Computed values

beta-Ga2O3 (C2/m), C on O's site next to S on O's site, charge +1, spin 1/2, on the O site with 3 Ga at a mean 1.91 Å and the O site with 3 Ga at a mean 1.91 Å, about C1 symmetry, nucleus: Ga with 5 O at 1.92 to 2.09 Å and 1 S at 2.35 Å, 3.32 Å from the atom with the most spin | HSE (remark: this charge is never the stable one; the isotropic part lacks core polarization) | Fermi contact term for ⁶⁹Ga 48.6 MHz | ⁶⁹Ga anisotropic hyperfine parameter b (A∥ = a + 2b) 3.31 MHz